Computed values

HfSn2S5Se (space group P3m1); LDA; theoretical minimum direct band gap: 1.130 eV
TiMoRu3Co3 (space group P4mm), at 4 GPa; r2SCAN; unit-cell edge length a: 3.683 angstrom; unit-cell parameter c: 7.376 angstrom; D_calc: 10.36 g/cm³; ⟨dNN⟩: 2.543 angstrom; shortest bond length from Co to its first coordination sphere: 2.497 angstrom; longest Co bond length in the first coordination shell: 2.605 angstrom
LiAuSe (space group P63/mmc); PBEsol; lowest optical phonon frequency at Γ (imaginary shown as negative): -61.72 cm⁻¹
ordered Sn0.5Si0.5O2 (space group I-4), biaxially strained by +1% in the (110) plane; WC; electron effective mass: 0.62 m_0
NbReS2Se2 (space group P-6m2), biaxially strained by +3% in the (0001) plane; PBE+D3(BJ); density of states N(E) averaged over approximately EF ± 0.2 eV: 0.710 states/eV per atom; elastic strain energy: 23.14 meV/atom; mean in-plane stress (negative in compression): 6.280 GPa
1T-hafnium(IV) selenide (space group P-3m1); LDA; Voigt–Reuss–Hill shear modulus: 29.43 GPa; Hill-averaged Young's modulus: 71.17 GPa; c11: 129.3 GPa; c12: 26.20 GPa; c13: 10.89 GPa; c33: 51.94 GPa
InGa2Sb3 (space group I-4m2), (100) in-plane biaxial strain of +2.4%, no out-of-plane cell relaxation; PBEsol; elastic strain energy: 11.54 meV/atom; mean in-plane stress (negative in compression): 2.487 GPa
HfNbSi2C4 (space group P3m1), -0.75% uniaxial strain along [0001]; PET-MAD-S 1.6 (machine-learned potential); elastic strain energy: 0.525 meV/atom; uniaxial stress (tension positive): -1.674 GPa
BiSb3S6, sheet, +2% uniaxial strain in its plane, at right angles to a shortest lattice vector, other dimensions held; PBE0@PBE; theoretical E_gap: 2.98 eV
Hf3NbC2N2 (space group Cm), uniaxial [001] strain of -4.5%; PBE; unit-cell edge length a: 10.81 angstrom; lattice parameter b: 3.253 angstrom; unit-cell parameter c: 5.327 angstrom; D_calc: 12.20 g/cm³; ⟨dNN⟩: 2.216 angstrom; shortest bond length from Nb to its first coordination sphere: 2.170 angstrom
AlBNAs (space group R3m), biaxially strained by -2.25% in the (0001) plane; PBEsol; unit-cell edge length a: 3.178 angstrom; unit-cell parameter c: 16.38 angstrom; D_calc: 4.408 g/cm³; ⟨dNN⟩: 1.773 angstrom; shortest bond length from N to its first coordination sphere: 1.577 angstrom; longest N bond length in the first coordination shell: 1.577 angstrom
HfTa5C6 (space group P-3m1); PBE; D_calc: 14.02 g/cm³; ⟨dNN⟩: 2.243 angstrom; unit-cell edge length a: 3.183 angstrom; unit-cell parameter c: 15.59 angstrom; Hf-site bond length averaged over the 6 nearest neighbours: 2.298 angstrom
rutile MoO2 (space group P42/mnm), at 5 GPa, started as rutile; LDA; net spin moment: 0.41 Bohr magnetons per atom
Ir7Ni (space group C2/m), biaxially strained by +2.4% in the (100) plane; PBE; theoretical E_gap: 0.00 eV
Sr2ZrSnO6 (space group P4mm); PBEsol; D_calc: 5.812 g/cm³; ⟨dNN⟩: 2.205 angstrom; unit-cell edge length a: 4.107 angstrom; unit-cell parameter c: 8.148 angstrom; shortest interatomic distance involving Sn: 2.013 angstrom
TaNb2N3 (space group C2/m), at 5 GPa; PBE; unit-cell edge length a: 5.423 angstrom; lattice parameter b: 9.264 angstrom; unit-cell parameter c: 5.379 angstrom; D_calc: 10.62 g/cm³; ⟨dNN⟩: 2.173 angstrom; shortest bond length from N to its first coordination sphere: 2.152 angstrom